Computed values

Q: What does ωB97X-D3(BJ) give for the protonolysis channel of the gas-phase ZrF4 + CH3CH(CH3)OH reaction leading to Zr(CH3CH(CH3)O)F3 + HF?
A: The distance between the Zr and F atoms of the reacting bond in the first reactant is 1.90 Å, the MBO(Zr–F) for the reacting bond in the first reactant is 0.92, the Hirshfeld stockholder charge of the first reactant's zirconium atom is 1.06 e, the second reactant's reacting H–O bond length is 0.96 Å and the MBO of the reacting H–O bond in reactant 2 is 0.98.